DFT results

- a free-standing (111) film of 2 cation layers cut from polar orthorhombic (Pca21) HfO2, polar axis c, with 4 × (O replaced by 2 F) on each face per 45 Å² cell: r2SCAN+rVV10 (remark: not checked against measurements; includes the effect of the field from its faces' net charge; it may have no barrier to the lower form; only metastable) slab excess energy over the bulk crystal and isolated HF and H2O at 0 K, divided by the combined area of both faces -0.724 J/m2, total energy referenced to the monoclinic (P21/c) bulk crystal and isolated HF and H2O at T = 0 K -462.8 meV per cation, reaction energy relative to the bare film per O replaced by 2 F, consuming HF and releasing H2O (negative if favorable) -1.631 eV, energy relative to the most stable structure found for this film 213 meV per cation